DFT results

Sc4C3 (I-43d); r2SCAN+rVV10//rev-vdW-DF2 (remark: not checked against measurements; counts from a magnetic state of an element, which rev-vdW-DF2 finds nonmagnetic); enthalpy of formation at 298 K (harmonic approximation): -0.704 eV atom⁻¹
2H-molybdenum diselenide (P6₃/mmc), Al_Mo center; r2SCAN+rVV10 (remark: the spin is unsure); local magnetic moment on the Al atom in charge state -2, within its PAW sphere: 0.00 μ_B